Computed values

Calculations on the AuSnSbTe3(0 1 0) surface (P21/m, No. 11) (6.4 Å slab) with DFT-HSE06 yield an ionization potential of 5.0 eV.